Simulation summary

GeSe2 [I-42d], (001) biaxial strain, ε = +0.8% by LAK => hole mass (harmonic mean over directions) 0.549 m_e, energy relative to the unstrained cell 0.136 meV/atom, mean in-plane stress, positive in tension 0.152 GPa
SrCaS2O8 [R-3], +0.8% uniaxial strain parallel to [0001] by GGA-PBEsol => hole mass (harmonic mean over directions) 2.660 m_e, energy relative to the unstrained cell 0.034 meV/atom, uniaxial stress, positive in tension 0.367 GPa
delafossite CuInO2 [R-3m], strained +2.25% in shear between [0001] and [11-20] by HSE (remark: doubtful) => hole mass (harmonic mean over directions) 2.345 m_e
CsKH2Cl4 [I422], in the CsKH2Br4 lattice by SCAN (remark: doubtful) => hole mass (harmonic mean over directions) 2.003 m_e